Within PBE, a slab cut parallel to the (11-20) plane of germanium telluride (thickness ≈ 13 Å, Cd substituted for the outermost Ge) is found to have a mean distance to the nearest neighbour of 2.794 Å, a height between the outermost atoms of 11.38 Å and a distance from a replaced site to the nearest atom of the rest of the film of 2.781 Å.

Within PBE+D3(BJ), an isolated sheet of S4 Sn1 Ta1 [P2/m, No. 10] (layer number N = 1) is found to have a mean distance to the nearest neighbour of 2.493 Å, a height between the outermost atoms of 2.899 Å, a lattice constant a of 3.515 Å and a lattice constant b of 6.453 Å.

An isolated sheet of B3 N1 P2 [Cmcm, No. 63] (2-layer-thick film) was studied in rev-vdW-DF2, where its mean distance to the nearest neighbour equals 1.595 Å, its height between the outermost atoms equals 3.471 Å and its mean spacing of the layers equals 3.454 Å.

Within PBEsol, the (110) surface of Ti2MoAl [Fm-3m] (4.4 Å film) is found to have a mean distance to the nearest neighbour of 2.578 Å, a distance between the film's outermost nuclei of 2.304 Å and a shortest distance between two atoms of 2.543 Å.

Within PBEsol, Co1 Ru1 Ta2 (110) [P4/mmm, No. 123] (film thickness 4.3 Å) is found to have a mean distance to the nearest neighbour of 2.466 Å, a distance between the film's outermost nuclei of 2.127 Å and a shortest distance between two atoms of 2.426 Å.

t-zirconia (100) (film thickness 9.0 Å) was studied in PBEsol, where its mean distance to the nearest neighbour equals 2.047 Å, its distance between the film's outermost nuclei equals 7.287 Å and its shortest distance between two atoms equals 2.005 Å.

As1 Co1 Li1 (100) [P4/nmm, No. 129] (film thickness 9.4 Å) was studied in PBE, where its mean distance to the nearest neighbour equals 2.407 Å, its distance between the film's outermost nuclei equals 7.896 Å and its shortest distance between two atoms equals 2.240 Å.

The (11-20) surface of NaCrSSe [R3m] (7.4 Å film) was studied in PBE, where its mean distance to the nearest neighbour equals 2.473 Å, its distance between the film's outermost nuclei equals 5.806 Å and its shortest distance between two atoms equals 2.284 Å.

The (10-10) surface of PdAuSn2 [P-3m1] (14.7 Å film) was studied in PBE, where its mean distance to the nearest neighbour equals 2.760 Å, its distance between the film's outermost nuclei equals 13.23 Å and its shortest distance between two atoms equals 2.733 Å.

As1 In1 Pd2 (100) [Pmn2₁, No. 31] (film thickness 7.1 Å) was studied in LDA, where its mean distance to the nearest neighbour equals 2.493 Å, its distance between the film's outermost nuclei equals 5.517 Å and its shortest distance between two atoms equals 2.410 Å.

As2 In3 Sb1 (100) [I-4m2, No. 119] (film thickness 4.4 Å) was studied in r²SCAN, where its mean distance to the nearest neighbour equals 2.632 Å, its distance between the film's outermost nuclei equals 3.635 Å and its shortest distance between two atoms equals 2.584 Å.

An isolated sheet of S1 Te1 W1 [P6₃mc, No. 186] (2-layer-thick film) was studied in PBE+D3(BJ), where its mean distance to the nearest neighbour equals 2.523 Å, its height between the outermost atoms equals 9.878 Å and its mean spacing of the layers equals 6.469 Å.

Al1 B1 Ga1 Sb3 (11-20) [P3m1, No. 156] (film thickness 4.1 Å) was studied in PBEsol, where its mean distance to the nearest neighbour equals 2.407 Å, its distance between the film's outermost nuclei equals 2.958 Å and its shortest distance between two atoms equals 2.184 Å.

Within PBEsol, the (100) surface of rutile VO2 [P42/mnm] (6.9 Å film) (remark: doubtful) is found to have a mean distance to the nearest neighbour of 1.810 Å, a distance between the film's outermost nuclei of 6.530 Å and a shortest distance between two atoms of 1.763 Å.

Within r²SCAN, the (100) surface of AlGa2N3 [Imm2] (9.5 Å film) is found to have a mean distance to the nearest neighbour of 1.867 Å, a distance between the film's outermost nuclei of 7.924 Å and a shortest distance between two atoms of 1.785 Å.

ordered Mg₀.₅Cd₀.₅Se (10-10) [P6₃mc, No. 186] (film thickness 3.7 Å) was studied in PBE, where its mean distance to the nearest neighbour equals 2.538 Å, its distance between the film's outermost nuclei equals 2.748 Å and its shortest distance between two atoms equals 2.519 Å.

zirconium disilicide (110) [Fddd, No. 70] (film thickness 6.6 Å) was studied in PBE, where its mean distance to the nearest neighbour equals 2.504 Å, its distance between the film's outermost nuclei equals 5.680 Å and its shortest distance between two atoms equals 2.402 Å.

Ge1 Si1 W1 (100) [I4mm, No. 107] (film thickness 9.9 Å) was studied in PBE, where its mean distance to the nearest neighbour equals 2.610 Å, its distance between the film's outermost nuclei equals 8.452 Å and its shortest distance between two atoms equals 2.533 Å.

Within PBEsol, the (11-20) surface of PtSeTe [P3m1] (3.9 Å film) is found to have a mean distance to the nearest neighbour of 2.503 Å, a distance between the film's outermost nuclei of 2.691 Å and a shortest distance between two atoms of 2.502 Å.

Hf1 Pd1 Si1 (001) [Pnma, No. 62] (film thickness 15.0 Å) was studied in PBEsol, where its mean distance to the nearest neighbour equals 2.546 Å, its distance between the film's outermost nuclei equals 13.62 Å and its shortest distance between two atoms equals 2.437 Å.

Pb1 S1 Se1 Sn1 (11-20) [R3m, No. 160] (film thickness 12.6 Å) was studied in PBEsol, where its mean distance to the nearest neighbour equals 2.696 Å, its distance between the film's outermost nuclei equals 10.50 Å and its shortest distance between two atoms equals 2.620 Å.

A slab cut parallel to the (110) plane of Hg1 Pd1 (thickness ≈ 11 Å, Zn substituted for the outermost Hg) was studied in LDA, where its mean distance to the nearest neighbour equals 2.680 Å, its height between the outermost atoms equals 8.086 Å and its distance from a replaced site to the nearest atom of the rest of the film equals 2.609 Å.

Within PBE, thallium bismuth telluride (10-10) [R-3m, No. 166] (film thickness 7.9 Å) is found to have a mean distance to the nearest neighbour of 3.037 Å, a distance between the film's outermost nuclei of 7.731 Å and a shortest distance between two atoms of 2.884 Å.

Al1 N2 W1 (11-20) [P3m1, No. 156] (film thickness 4.5 Å) was studied in PBEsol, where its mean distance to the nearest neighbour equals 1.867 Å, its distance between the film's outermost nuclei equals 3.223 Å and its shortest distance between two atoms equals 1.826 Å.